DFT results

GGA-PBEsol predicts that tetragonal Li$_{4}$Tl$_{2}$ICl$_{5}$ (I$\bar{4}$2m, no. 121) has an electron effective mass m* of 0.53 m0.
r2SCAN+D3(BJ) gives a sheet of monoclinic ThSe$_{2}$Cl$_{2}$ (C2/m, no. 12) (2 layers) an electron effective mass m* of 1.52 m0.
r²SCAN gives trigonal CaMg$_{5}$P$_{4}$ (P$\bar{3}$m1, no. 164) an electron effective mass m* of 0.46 m0.
mTASK gives triclinic ordered SiSe$_{0.5}$S$_{0.5}$ (P1, no. 1) an electron effective mass m* of 0.33 m0.
HSE12 gives rhombohedral ZnAlSbTe (R3m, no. 160) an electron effective mass m* of 0.15 m0.
r2SCAN+D3(BJ) gives a sheet of monoclinic BiSb$_{3}$Te$_{6}$ (Pm, no. 6) (1 layer) an electron effective mass m* of 0.11 m0.
vdW-DF-cx predicts that rhombohedral RbTlI$_{2}$ (R3m, no. 160) has an electron effective mass m* of 0.39 m0.
r2SCAN+D3(BJ) gives monoclinic ZrBrCl (P2$_{1}$/m, no. 11) (remark: doubtful) an electron effective mass m* of 0.65 m0.
rev-vdW-DF2 predicts that a sheet of rhombohedral AgSCO$_{3}$F$_{3}$ (R$\bar{3}$, no. 148) (1 layer) has an electron effective mass m* of 0.82 m0.
rev-vdW-DF2 gives MgAsSe3 (R-3) an electron effective mass m* of 0.56 m0.
vdW-DF3-opt1 predicts that triclinic AlPTe$_{2}$Se$_{2}$ (P1, no. 1) (remark: doubtful: it relaxed to a cell whose proportions differ from the given one's by over 8%) has an electron effective mass m* of 0.58 m0.
r²SCAN predicts that willemite-type Zn$_{2}$GeO$_{4}$ has an electron effective mass m* of 0.30 m0.
GGA-PBEsol predicts that tetragonal LiAgHgBr$_{4}$ (I$\bar{4}$, no. 82) has an electron effective mass m* of 0.30 m0.
r2SCAN+rVV10 gives RuOs2P12 (P-1) an electron effective mass m* of 0.50 m0.
GGA-PBEsol gives orthorhombic Mg$_{3}$BeC$_{4}$N$_{8}$ (I222, no. 23) an electron effective mass m* of 0.65 m0.
r2SCAN+D3(BJ) predicts that orthorhombic Sc$_{4}$TeSe$_{3}$Cl$_{4}$ (Fmm2, no. 42) has an electron effective mass m* of 1.40 m0.